DFT results

Q: What does r²SCAN+U give for BaFe$_{2}$(P$_{2}$O$_{7}$)$_{2}$ (C2/c, no. 15)?
A: The electron effective mass m$_{e}$* along the c direction is 2.8 m0.

Task: estimate the r²SCAN+rVV10 shifted to the HSE06 gap result for the strontium copper thorium selenide Sr$_{2}$Cu$_{2}$ThSe$_{5}$ (C2/m, no. 12).
Answer: n(589 nm) at 6° from the a axis 2.81, refractive index for 589 nm light polarised parallel to the b-axis 2.95 and refractive index (589 nm, nearly ⊥ ab plane) 2.95

Task: estimate the r2SCAN result for the Ca-Sc-Ag compound Ca$_{2}$ScAg$_{3}$ (P4/mmm, no. 123).
Answer: number of electrons in occupied 3d states per Sc atom 1.9, normalized first moment of the occupied Sc 3d projected density of states about E$_{F}$ -1.68 eV, number of electrons in occupied 4d states per Ag atom 9.8 and normalized first moment of the occupied Ag 4d projected density of states about E$_{F}$ -5.16 eV

Task: estimate the r2SCAN result for Y$_{4}$As$_{2}$PS (P2/m, no. 10).
Answer: mean Y Bader volume 15.4 Å3, mean As Bader volume 32.6 Å3, mean P Bader volume 31.3 Å3 and mean S Bader volume 28.8 Å3

Task: estimate the r²SCAN+U result for Tl3Mn2VF9 (P-3m1).
Answer: EFG tensor eigenvalue V$_{zz}$ for Mn -0.037 ×10²¹ V/m², EFG asymmetry (Mn) 0.00, Mn quadrupolar coupling constant C$_{Q}$ (absolute value) 0.295 MHz, highest nuclear quadrupole resonance frequency of manganese 0.088 MHz, EFG tensor eigenvalue V$_{zz}$ for V 0.034 ×10²¹ V/m² and EFG asymmetry (V) 0.00

Task: estimate the r²SCAN+U shifted to the HSE06 gap result for orthorhombic lithium hexafluorovanadate(III).
Answer: real part of the refractive index for E ∥ a at 589 nm 1.45, refractive index for 589 nm light polarised parallel to the b-axis 1.47 and refractive index n in the crystallographic c direction at λ = 589 nm 1.48

Q: What does r²SCAN+rVV10 give for the thallium ruthenium bromide Tl$_{3}$RuBr$_{6}$ (P2$_{1}$/c, no. 14)?
A: The average volume per atom is 31.0 Å³ per atom.

Q: What does r²SCAN+rVV10 shifted to the HSE06 gap give for C$_{12}$H$_{14}$N$_{8}$S$_{2}$ (C2/c, no. 15)?
A: The refractive index along a* (λ = 589 nm) is 1.72, the refractive index for 589 nm light polarised parallel to the b-axis is 1.89 and the refractive index n in the crystallographic c direction at λ = 589 nm is 1.89.